Simulation summary

DFT (PBEsol) gives a neutral vacant Nb site (Va_Nb) (site 4 of 6) in Nb13Au3 (Pmmm, orthorhombic) (supercell of 32 atoms) a density of electronic states g(E) within roughly 0.4 eV on either side of the Fermi level of 1.051 states/eV per atom.
TPSS predicts that WAl4 (P1) has a density of electronic states g(E) within roughly 0.4 eV on either side of the Fermi level of 0.330 states/eV per atom.
HSEsol gives Ag7Cu2In3 (Pm, monoclinic) a density of electronic states g(E) within roughly 0.4 eV on either side of the Fermi level of 0.240 states/eV per atom.
DFT (PBEsol) predicts that Sr3La3ScSe8 (R-3m, rhombohedral) has a density of electronic states g(E) within roughly 0.4 eV on either side of the Fermi level of 0.362 states/eV per atom.
r²SCAN+rVV10 predicts that Au substituting for Ag (site 6 of 6) in Ag2Cu (P3m1) (1 in 24) has a density of electronic states g(E) within roughly 0.4 eV on either side of the Fermi level of 0.260 states/eV per atom.
BEEF-vdW predicts that cubic Laves phase YbAl2 has a density of electronic states g(E) within roughly 0.4 eV on either side of the Fermi level of 0.479 states/eV per atom.
SG4 predicts that Ge incorporated on the C sublattice (Ge_C) in Sc2C (P-3m1, trigonal) (Ge doping level: 5.56%) has a density of electronic states g(E) within roughly 0.4 eV on either side of the Fermi level of 0.849 states/eV per atom.
hybrid DFT (HSE06) gives Hf incorporated on the Ti sublattice (Hf_Ti) (6-fold site) in Ti2Ni (Fd-3m, cubic) (1/16 substitution) a density of electronic states g(E) within roughly 0.4 eV on either side of the Fermi level of 0.439 states/eV per atom.
hybrid DFT (HSE06) predicts that Au incorporated on the Pd sublattice (Au_Pd) in PdCuAl2 (Fm-3m, cubic) (1/8 substitution) has a density of electronic states g(E) within roughly 0.4 eV on either side of the Fermi level of 0.169 states/eV per atom.
DFT (r2SCAN) gives a neutral Mg-on-Ca antisite in BaCaMgZn (F-43m) (32-atom cell) a density of electronic states g(E) within roughly 0.4 eV on either side of the Fermi level of 0.814 states/eV per atom.
DFT (r2SCAN) predicts that a neutral vacant Mo site (Va_Mo) (site 6 of 7) in W2Mo13 (P-1, triclinic) (supercell of 30 atoms) has a density of electronic states g(E) within roughly 0.4 eV on either side of the Fermi level of 0.601 states/eV per atom.
DFT (r2SCAN) gives Lu incorporated on the Ir sublattice (Lu_Ir) in Nb3Ir (Pm-3n, cubic) (Lu doping level: 12.5%) a density of electronic states g(E) within roughly 0.4 eV on either side of the Fermi level of 0.760 states/eV per atom.
DFT (r2SCAN) gives HfTiMo2N2 (Pm, monoclinic) a density of electronic states g(E) within roughly 0.4 eV on either side of the Fermi level of 0.430 states/eV per atom.
HSE03 gives a neutral O interstitial in Sn2GeSi (Cm) (24-atom cell) (remark: doubtful: the average over energy may be far from the value at the Fermi level itself, and can even change the other way) a density of electronic states g(E) within roughly 0.4 eV on either side of the Fermi level of 0.021 states/eV per atom.
DFT (r2SCAN) gives the neutral H interstitial (H_i) in Fe2Ni9Cu (P4/mmm, tetragonal) (supercell of 48 atoms) a density of electronic states g(E) within roughly 0.4 eV on either side of the Fermi level of 0.686 states/eV per atom, a DOS spin polarization near E_F of -59.64 %, a total spin magnetic moment of the cell of 47.33 Bohr magnetons and a highest spin moment of any atom of 3.111 Bohr magnetons.
SCAN gives Si incorporated on the Fe sublattice (Si_Fe) (4-fold site) in Fe3O4 (I41/amd, tetragonal) (1/12 substitution) a density of electronic states g(E) within roughly 0.4 eV on either side of the Fermi level of 0.443 states/eV per atom, a DOS spin polarization near E_F of -99.90 %, a total spin magnetic moment of the cell of 50 Bohr magnetons and a highest spin moment of any atom of 4.037 Bohr magnetons.
DFT (PBEsol) gives Pd incorporated on the Ir sublattice (Pd_Ir) in Mg3Y3Ir2Al (P31m, trigonal) (1/6 substitution) a density of electronic states g(E) within roughly 0.4 eV on either side of the Fermi level of 0.649 states/eV per atom.
MVS predicts that Fe10B4GaGe (I422) has a density of electronic states g(E) within roughly 0.4 eV on either side of the Fermi level of 0.462 states/eV per atom, a DOS spin polarization near E_F of -43.53 % and a highest spin moment of any atom of 2.683 Bohr magnetons.
SCAN+rVV10 gives Zn substituting for Pd in Pd2AgSn (P4/mmm) (1 in 16) a density of electronic states g(E) within roughly 0.4 eV on either side of the Fermi level of 0.437 states/eV per atom.
DFT (PBEsol) gives Pb incorporated on the Nb sublattice (Pb_Nb) in Nb3Te4 (P63/m, hexagonal) (1/12 substitution) a density of electronic states g(E) within roughly 0.4 eV on either side of the Fermi level of 0.476 states/eV per atom.
DFT (PBEsol) gives a neutral vacant Y site (Va_Y) in YAlSi (P31m, trigonal) (supercell of 54 atoms) a density of electronic states g(E) within roughly 0.4 eV on either side of the Fermi level of 0.423 states/eV per atom.
DFT (r2SCAN) predicts that the neutral N interstitial (N_i) in Ti3Mo2Al (P4/mmm, tetragonal) (supercell of 24 atoms) has a density of electronic states g(E) within roughly 0.4 eV on either side of the Fermi level of 0.862 states/eV per atom.
r²SCAN+SOC predicts that Sc6SiSe3S2 (C2/m, monoclinic) has a density of electronic states g(E) within roughly 0.4 eV on either side of the Fermi level of 0.445 states/eV per atom.
DFT-LDA gives a neutral vacant S site (Va_S) (next to 1 Fe and 3 Ni) in FeCoNi4S8 (I-4m2, tetragonal) (supercell of 28 atoms) a density of electronic states g(E) within roughly 0.4 eV on either side of the Fermi level of 0.637 states/eV per atom and a DOS spin polarization near E_F of -14.24 %.